According to r²SCAN, huntite-type neodymium aluminium borate (at 300 K) has a κ_L along a of 10 W/(m K), a lattice thermal conductivity along the b axis of 10 W/(m K) and a lattice part of the thermal conductivity along c of 9.5 W/(m K).
According to r2SCAN+rVV10, ZnInAlSe4 in I-4 has a volume per atom of 25.5 Å³ per atom.
At the HSE06 + spin-orbit coupling level, p-type conduction in Se₃SiTl₂ in P1̄ shows a Seebeck coefficient S at T = 600 K and doping concentration 1e+18 cm⁻³ of 638 μV/K, a Seebeck coefficient S at T = 600 K and doping concentration 1e+19 cm⁻³ of 441 μV/K, a Seebeck coefficient S at T = 600 K and doping concentration 1e+20 cm⁻³ of 249 μV/K and a Seebeck coefficient S at T = 600 K and doping concentration 1e+21 cm⁻³ of 91 μV/K.
At the r²SCAN level, EuH₄Mg in Cmc2₁ shows an E_above_hull of 0.0 meV per atom, an atomization energy per atom of 2.69 eV/atom and a D_calc of 4.27 g/cm3.
According to r2SCAN and r2SCAN+rVV10, ZnInAlTeSe3 in P1 (remark: signs depend on the cell's orientation) has an electro-optical coefficient r12 of -0.41 pm/V, an electro-optical coefficient r61 of -0.40 pm/V, an electro-optical coefficient r33 of 0.20 pm/V, an electro-optical coefficient r13 of 0.08 pm/V, an electro-optical coefficient r43 of -0.07 pm/V and an electro-optical coefficient r32 of -0.05 pm/V.
At the HSE06 level, chalcopyrite magnesium germanium diphosphide shows an ε_∞ of 7.97, an index of refraction of 2.82, a refractive index anisotropy (Δn) of 0.086, a normal-incidence reflectance below the band gap of 0.227 and a high-frequency polarizability α_∞ of 14.7 Å³ per formula unit.
At the r2SCAN + spin-orbit coupling level, beta-ruthenium tetraphosphide in P1̄ (remark: The undoped crystal's own electrons and holes change the coefficient by 10 μV/K or more up to 10¹⁸ per cm³ at 900 K, and the second set's often at heavier doping and lower temperature too. Those values hang on the gap, and on giving electrons and holes the same relaxation time. r2SCAN usually makes a gap too narrow. HSE06 gives these bands a gap of 1.92 eV) shows an intrinsic S(900 K) along the σ_max axis of 80 μV/K, a 900 K undoped thermopower along the axis of second-highest σ of -178 μV/K and a Seebeck coefficient S of the undoped material at 900 K along the principal axis of lowest conductivity of -302 μV/K.
At the r²SCAN level, calcium molybdenum oxide in I4₁/amd shows a root mean square atomic displacement (Ca, ∥ c, 298 K) of 0.089 Å, a square root of the mean-square displacement (MSD) of Ca along an axis normal to c at 298 K of 0.095 Å, a root mean square atomic displacement (Mo, ∥ c, 298 K) of 0.076 Å, a square root of the mean-square displacement (MSD) of Mo along an axis normal to c at 298 K of 0.087 Å, a root mean square atomic displacement (O, ∥ c, 298 K) of 0.118 Å and a square root of the mean-square displacement (MSD) of O along an axis normal to c at 298 K of 0.126 Å.
At the r²SCAN level, Sc7BCl12 in R3 shows a lattice vibrational free energy at 50 K of 38 meV per atom, a lattice vibrational free energy at 100 K of 36 meV per atom, a lattice vibrational free energy at 200 K of 20 meV per atom, a lattice vibrational free energy at 298 K of -5 meV per atom, a lattice vibrational free energy at 600 K of -124 meV per atom and a lattice vibrational free energy at 1000 K of -341 meV per atom.
According to r²SCAN, Li16Ta2ON8 in R-3 has an E_above_hull of 0.0 meV per atom, an atomization energy per atom of 4.11 eV/atom, a D_calc of 3.87 g/cm3 and a heat of formation with spin-orbit effects included of -1.057 eV/atom.
At the r²SCAN level, GaO₄PdZn in C2/m (at 300 K) shows an upper cut-off frequency enclosing 50% of the integrated spectral thermal conductivity κ(ω) of 71 cm⁻¹ and an upper cut-off frequency enclosing 90% of the integrated spectral thermal conductivity κ(ω) of 176 cm⁻¹.
According to r2SCAN + spin-orbit coupling, electrons in the conduction band of sodium tetratungstate in C2/m has a Seebeck coefficient S at room temperature and doping concentration 1e+18 cm⁻³ of -558 μV/K, a Seebeck coefficient S at room temperature and doping concentration 1e+19 cm⁻³ of -360 μV/K, a Seebeck coefficient S at room temperature and doping concentration 1e+20 cm⁻³ of -164 μV/K and a Seebeck coefficient S at room temperature and doping concentration 1e+21 cm⁻³ of -26 μV/K.